First-principles data

a-SiO<sub>2</sub> (4.1 Si-CH<sub>3</sub>/nm²), O atom (in a molecule with no bond to the surface; bonded to H and C; donating an H bond to O) of intact adsorbed CF3COOH, 0.69 nm⁻² coverage | r2SCAN ΔSCF on r2SCAN+rVV10 geometries (remark: its lab check passed, but had no case like this; one small patch, and a learned potential made the glass) | BE(O 1s) relative to E<sub>vac</sub> of the surface prior to adsorption (single-line experimental calibration) 539.24 eV | O 1s CLS relative to the substrate component 1.91 eV | O 1s XPS shift due to initial-state effects, measured from the substrate's own peak 1.45 eV | final-state (screening) contribution to the O 1s binding energy shift from the substrate line 0.46 eV
hydroxylated α-Al2O3(0001), with 15.3 bridging OH per nm², surface O atom (bonded to 2 Al, and to Al of the adsorbate; level with the adsorbate-free surface's top heavy atom) beside the adsorbed product of the step O-AlCl2* + H2O → O-AlCl(OH)* + HCl (earlier: AlCl3 monomer binds at O-H and loses Cl as HCl), coverage 0.73 per nm² | r2SCAN ΔSCF on r2SCAN+rVV10 geometries (remark: its lab check passed, but had no case like this; the product may have lower forms) | BE(O 1s) relative to E<sub>vac</sub> of the surface prior to adsorption (single-line experimental calibration) 534.05 eV | O 1s CLS relative to the substrate component -0.19 eV | O 1s XPS shift due to initial-state effects, measured from the substrate's own peak -0.65 eV | final-state (screening) contribution to the O 1s binding energy shift from the substrate line 0.46 eV